Computed values

Hf4AlPb [I422] was studied in r2SCAN, where its ΔEf equals -0.20 eV atom⁻¹. Within r2SCAN, Cu3S2Te2V [Cmm2] is found to have a ΔEf of -0.52 eV atom⁻¹. Within PET-OMAD-S (machine-learned potential), Ag2GeMgS4 [P-42m] is found to have a ΔEf of -0.53 eV atom⁻¹. Within r2SCAN+SOC, MgPdPtSi [F-43m] is found to have a ΔEf of -0.62 eV atom⁻¹. Within LDA, NaCl-type MgSe is found to have a ΔEf of -1.34 eV atom⁻¹. As measured, it has a formation enthalpy of -272 kJ/mol (NaCl type (B1), 298 K). Within PBEsol, CdSe2Te3Zn4 [R3m] is found to have a ΔEf of -0.48 eV atom⁻¹. HgMgTe3Zn [Pmm2] was studied in PBEsol, where its ΔEf equals -0.44 eV atom⁻¹. BiS4Tl2Y [P2/m] was studied in LDA (remark: doubtful: it includes the strain energy of another functional's geometry), where its ΔEf equals -1.01 eV atom⁻¹. HgMgTe4Zn2 [I-42m] was studied in PBEsol, where its ΔEf equals -0.43 eV atom⁻¹. VTiCN [I41md] was studied in SevenNet-l3i5 (machine-learned potential), where its ΔEf equals -1.05 eV atom⁻¹. Within HSE06, AgBaPdSr [Amm2] (remark: doubtful: it includes the strain energy of another functional's geometry) is found to have a ΔEf of -0.47 eV atom⁻¹. Be4Se3S [I4mm] was studied in rVV10, where its ΔEf equals -0.71 eV atom⁻¹. ordered ZnS0.25Te0.75 [P3m1] was studied in optB88-vdW, where its ΔEf equals -0.55 eV atom⁻¹. Within vdW-DF, Al2IrPt [I-4m2] is found to have a ΔEf of -0.77 eV atom⁻¹. Within r2SCAN, HfZr2TiN4 [Pmm2] is found to have a ΔEf of -1.84 eV atom⁻¹. Within LAK, ordered HfTe0.75Se0.25 [C2] (remark: doubtful: it includes the strain energy of another functional's geometry) is found to have a ΔEf of -0.64 eV atom⁻¹.